strontium calcium manganese oxide (Sr6CaMn4O13) (space group P2_1)
functional: r²SCAN+U
density-of-states mass of conduction electrons: 10 m_e
NC (300 K): 8.4e+20 per cm³
gap to the next-higher conduction band in the same spin channel: 0.06 eV
hole effective mass mp*: 35 m_e
DOS effective mass m*_DOS (holes): 13 m_e
effective DOS Nv (T = 300 K): 1.2e+21 per cm³

calcium copper rhodium fluoride (CaCuRhF6) (space group P4_2nm)
functional: r2SCAN meta-GGA
density-of-states mass of conduction electrons: 3.5 m_e
NC (300 K): 1.7e+20 per cm³
energy of the next conduction band above the lowest one: 0.00 eV
hole effective mass mp*: 30 m_e
DOS effective mass m*_DOS (holes): 20 m_e
effective DOS Nv (T = 300 K): 2.2e+21 per cm³

C3H10Br3NSn (space group P2_1)
functional: r²SCAN+rVV10
density-of-states mass of conduction electrons: 1.7 m_e
NC (300 K): 5.5e+19 per cm³
energy of the next conduction band above the lowest one: 0.01 eV
hole effective mass mp*: 0.65 m_e
DOS effective mass m*_DOS (holes): 0.65 m_e
effective DOS Nv (T = 300 K): 1.3e+19 per cm³

barium strontium manganese sulfide (BaSrMnS3) (space group Pnma)
functional: r²SCAN+rVV10
density-of-states mass of conduction electrons: 0.64 m_e
NC (300 K): 1.3e+19 per cm³
gap to the next-higher conduction band in the same spin channel: 0.14 eV
hole effective mass mp*: 9.8 m_e
DOS effective mass m*_DOS (holes): 7.0 m_e
effective DOS Nv (T = 300 K): 4.7e+20 per cm³

terbium yttrium sulfide (TbY3S6) (space group P2_1/m)
functional: r2SCAN meta-GGA
density-of-states mass of conduction electrons: 0.93 m_e
NC (300 K): 2.2e+19 per cm³
energy of the next conduction band above the lowest one: 0.53 eV
hole effective mass mp*: 0.80 m_e
DOS effective mass m*_DOS (holes): 1.1 m_e
effective DOS Nv (T = 300 K): 3.1e+19 per cm³

gadolinium tungsten oxide (Gd2WO6) (space group P2/c)
functional: r2SCAN meta-GGA
density-of-states mass of conduction electrons: 5.4 m_e
NC (300 K): 3.2e+20 per cm³
gap to the next-higher conduction band in the same spin channel: 0.00 eV
hole effective mass mp*: 8.7 m_e
DOS effective mass m*_DOS (holes): 7.1 m_e
effective DOS Nv (T = 300 K): 4.8e+20 per cm³

titanium tin telluride (TiSnTe6) (space group C2/m)
functional: r²SCAN+rVV10
density-of-states mass of conduction electrons: 0.65 m_e
NC (300 K): 1.3e+19 per cm³
energy of the next conduction band above the lowest one: 0.15 eV
hole effective mass mp*: 0.43 m_e
DOS effective mass m*_DOS (holes): 1.3 m_e
effective DOS Nv (T = 300 K): 3.9e+19 per cm³

K3YB2O6 (space group Pnnm)
functional: r2SCAN meta-GGA
density-of-states mass of conduction electrons: 0.58 m_e
NC (300 K): 1.1e+19 per cm³
energy of the next conduction band above the lowest one: 0.83 eV
hole effective mass mp*: 2.1 m_e
DOS effective mass m*_DOS (holes): 2.6 m_e
effective DOS Nv (T = 300 K): 1.1e+20 per cm³

potassium sodium manganese bromide (K3Na3MnBr8) (space group R-3m)
functional: r²SCAN+U+rVV10
density-of-states mass of conduction electrons: 0.39 m_e
NC (300 K): 6.2e+18 per cm³
gap to the next-higher conduction band in the same spin channel: 0.28 eV
hole effective mass mp*: 4.2 m_e
DOS effective mass m*_DOS (holes): 4.5 m_e
effective DOS Nv (T = 300 K): 2.4e+20 per cm³

RhSbO4 (space group Pnc2)
functional: r2SCAN meta-GGA
density-of-states mass of conduction electrons: 2.4 m_e
NC (300 K): 9.6e+19 per cm³
energy of the next conduction band above the lowest one: 0.00 eV
hole effective mass mp*: 2.4 m_e
DOS effective mass m*_DOS (holes): 3.7 m_e
effective DOS Nv (T = 300 K): 1.8e+20 per cm³

BaCs3Ge2Br9 (space group P-3m1)
functional: r²SCAN+rVV10
density-of-states mass of conduction electrons: 0.76 m_e
NC (300 K): 1.7e+19 per cm³
energy of the next conduction band above the lowest one: 0.03 eV
hole effective mass mp*: 0.44 m_e
DOS effective mass m*_DOS (holes): 0.40 m_e
effective DOS Nv (T = 300 K): 6.4e+18 per cm³

sodium lithium silver iodide (NaLiAg2I4) (space group I-4)
functional: r²SCAN+rVV10
density-of-states mass of conduction electrons: 0.30 m_e
NC (300 K): 4.2e+18 per cm³
energy of the next conduction band above the lowest one: 1.35 eV
hole effective mass mp*: 1.7 m_e
DOS effective mass m*_DOS (holes): 4.1 m_e
effective DOS Nv (T = 300 K): 2.1e+20 per cm³

strontium silver fluoride (SrAg6F8) (space group R-3)
functional: r2SCAN meta-GGA
density-of-states mass of conduction electrons: 0.62 m_e
NC (300 K): 1.2e+19 per cm³
energy of the next conduction band above the lowest one: 3.38 eV
hole effective mass mp*: 25 m_e
DOS effective mass m*_DOS (holes): 27 m_e
effective DOS Nv (T = 300 K): 3.5e+21 per cm³

URbGeO5 (space group C2/c)
functional: r²SCAN+U
density-of-states mass of conduction electrons: 6.5 m_e
NC (300 K): 4.2e+20 per cm³
gap to the next-higher conduction band in the same spin channel: 0.07 eV
DOS effective mass m*_DOS (holes): 36 m_e
effective DOS Nv (T = 300 K): 5.4e+21 per cm³
separation of the two highest valence bands in the VBM spin channel: 1.00 eV

potassium rhenium selenide (K2Re3Se6) (space group C2/c)
functional: r2SCAN meta-GGA
density-of-states mass of conduction electrons: 2.2 m_e
NC (300 K): 8e+19 per cm³
energy of the next conduction band above the lowest one: 0.18 eV
hole effective mass mp*: 1.6 m_e
DOS effective mass m*_DOS (holes): 2.6 m_e
effective DOS Nv (T = 300 K): 1.1e+20 per cm³

mercury vanadium fluoride (Hg2VF8) (space group C2/m)
functional: r²SCAN+U
density-of-states mass of conduction electrons: 3.8 m_e
NC (300 K): 1.9e+20 per cm³
gap to the next-higher conduction band in the same spin channel: 0.04 eV
hole effective mass mp*: 30 m_e
DOS effective mass m*_DOS (holes): 14 m_e
effective DOS Nv (T = 300 K): 1.3e+21 per cm³

VCa2O4Cl (space group Pbcm)
functional: r2SCAN meta-GGA
density-of-states mass of conduction electrons: 6.2 m_e
NC (300 K): 3.9e+20 per cm³
energy of the next conduction band above the lowest one: 0.00 eV
hole effective mass mp*: 2.2 m_e
DOS effective mass m*_DOS (holes): 7.2 m_e
effective DOS Nv (T = 300 K): 4.9e+20 per cm³

lanthanum yttrium oxide (LaYO3) (space group Imma)
functional: r2SCAN meta-GGA
density-of-states mass of conduction electrons: 1.1 m_e
NC (300 K): 3e+19 per cm³
energy of the next conduction band above the lowest one: 0.44 eV
hole effective mass mp*: 1.5 m_e
DOS effective mass m*_DOS (holes): 1.6 m_e
effective DOS Nv (T = 300 K): 5.1e+19 per cm³

radium strontium iridium oxide (Ra2SrIrO6) (space group Fm-3m)
functional: r2SCAN meta-GGA
density-of-states mass of conduction electrons: 1.1 m_e
NC (300 K): 3e+19 per cm³
gap to the next-higher conduction band in the same spin channel: 0.44 eV
hole effective mass mp*: 3.3 m_e
DOS effective mass m*_DOS (holes): 4.2 m_e
effective DOS Nv (T = 300 K): 2.2e+20 per cm³

niobium rhodium arsenide (Nb4Rh5As5) (space group I-4)
functional: r2SCAN meta-GGA
density-of-states mass of conduction electrons: 1.1 m_e
NC (300 K): 2.7e+19 per cm³
energy of the next conduction band above the lowest one: 0.40 eV
hole effective mass mp*: 2.0 m_e
DOS effective mass m*_DOS (holes): 6.2 m_e
effective DOS Nv (T = 300 K): 3.9e+20 per cm³

SrSmCuTe3 (space group Cmcm)
functional: r²SCAN+rVV10
density-of-states mass of conduction electrons: 0.66 m_e
NC (300 K): 1.4e+19 per cm³
energy of the next conduction band above the lowest one: 0.26 eV
hole effective mass mp*: 0.56 m_e
DOS effective mass m*_DOS (holes): 0.77 m_e
effective DOS Nv (T = 300 K): 1.7e+19 per cm³

NaMoO5P (space group C2/c)
functional: r²SCAN+U
density-of-states mass of conduction electrons: 7.2 m_e
NC (300 K): 4.8e+20 per cm³
gap to the next-higher conduction band in the same spin channel: 0.00 eV
hole effective mass mp*: 0.41 m_e
DOS effective mass m*_DOS (holes): 5.9 m_e
effective DOS Nv (T = 300 K): 3.6e+20 per cm³

yttrium copper sulfide (YCuS2) (space group P2_1/c)
functional: r2SCAN meta-GGA
density-of-states mass of conduction electrons: 0.52 m_e
NC (300 K): 9.5e+18 per cm³
energy of the next conduction band above the lowest one: 0.85 eV
hole effective mass mp*: 0.85 m_e
DOS effective mass m*_DOS (holes): 1.1 m_e
effective DOS Nv (T = 300 K): 2.9e+19 per cm³

lithium strontium cobalt nitride (LiSr2Co2N3) (space group C2/c)
functional: r2SCAN meta-GGA
density-of-states mass of conduction electrons: 7.0 m_e
NC (300 K): 4.6e+20 per cm³
gap to the next-higher conduction band in the same spin channel: 0.12 eV
hole effective mass mp*: 1.6 m_e
DOS effective mass m*_DOS (holes): 5.1 m_e
effective DOS Nv (T = 300 K): 2.9e+20 per cm³

rubidium silver telluride (RbAg3Te2) (space group C2/m)
functional: r²SCAN+rVV10
density-of-states mass of conduction electrons: 0.17 m_e
NC (300 K): 1.8e+18 per cm³
energy of the next conduction band above the lowest one: 0.71 eV
hole effective mass mp*: 0.51 m_e
DOS effective mass m*_DOS (holes): 1.7 m_e
effective DOS Nv (T = 300 K): 5.3e+19 per cm³

C8H12N2O8Zn (space group P2_1/c)
functional: r²SCAN+rVV10
density-of-states mass of conduction electrons: 15 m_e
NC (300 K): 1.4e+21 per cm³
energy of the next conduction band above the lowest one: 0.00 eV
hole effective mass mp*: 15 m_e
DOS effective mass m*_DOS (holes): 15 m_e
effective DOS Nv (T = 300 K): 1.4e+21 per cm³

C5H7N11O6 (space group P-1)
functional: r²SCAN+rVV10
density-of-states mass of conduction electrons: 6.0 m_e
NC (300 K): 3.6e+20 per cm³
energy of the next conduction band above the lowest one: 0.07 eV
hole effective mass mp*: 17 m_e
DOS effective mass m*_DOS (holes): 9.7 m_e
effective DOS Nv (T = 300 K): 7.5e+20 per cm³

rubidium thallium strontium chloride (RbTlSrCl6) (space group P-31c)
functional: r²SCAN+rVV10
density-of-states mass of conduction electrons: 1.6 m_e
NC (300 K): 5.1e+19 per cm³
energy of the next conduction band above the lowest one: 0.00 eV
hole effective mass mp*: 17 m_e
DOS effective mass m*_DOS (holes): 21 m_e
effective DOS Nv (T = 300 K): 2.3e+21 per cm³

PuKP2S7 (space group P2_1/c)
functional: r2SCAN meta-GGA
density-of-states mass of conduction electrons: 12 m_e
NC (300 K): 1e+21 per cm³
gap to the next-higher conduction band in the same spin channel: 0.00 eV
energy separation to the opposite-spin conduction band minimum: 1.10 eV
hole effective mass mp*: 45 m_e
DOS effective mass m*_DOS (holes): 9.2 m_e

indium tin chloride (InSn3Cl7) (space group C2/m)
functional: r²SCAN+rVV10
density-of-states mass of conduction electrons: 1.9 m_e
NC (300 K): 6.5e+19 per cm³
energy of the next conduction band above the lowest one: 0.24 eV
hole effective mass mp*: 1.4 m_e
DOS effective mass m*_DOS (holes): 2.6 m_e
effective DOS Nv (T = 300 K): 1.1e+20 per cm³

rubidium manganese protactinium oxide (RbMnPaO5) (space group Cc)
functional: r²SCAN+U
density-of-states mass of conduction electrons: 5.1 m_e
NC (300 K): 2.9e+20 per cm³
gap to the next-higher conduction band in the same spin channel: 0.00 eV
energy separation to the opposite-spin conduction band minimum: 1.56 eV
hole effective mass mp*: 6.1 m_e
DOS effective mass m*_DOS (holes): 5.3 m_e

potassium nickel neptunium sulfide (K2Ni2NpS4) (space group C2/m)
functional: r2SCAN meta-GGA
density-of-states mass of conduction electrons: 3.7 m_e
NC (300 K): 1.8e+20 per cm³
gap to the next-higher conduction band in the same spin channel: 0.14 eV
hole effective mass mp*: 4.5 m_e
DOS effective mass m*_DOS (holes): 7.7 m_e
effective DOS Nv (T = 300 K): 5.4e+20 per cm³